Task: estimate the GGA-PBEsol result for triclinic MgGaAlSe2Te2 (space group P1, no. 1).
Answer: calculated widest gap in the density of states around E_F 1.691 eV and calculated HOMO-LUMO energy gap ΔE_HL 1.691 eV

Task: estimate the DD-RSH-CAM result for monoclinic In2GeSiO7 (space group Cm, no. 8).
Answer: calculated widest gap in the density of states around E_F 6.043 eV and calculated HOMO-LUMO energy gap ΔE_HL 6.043 eV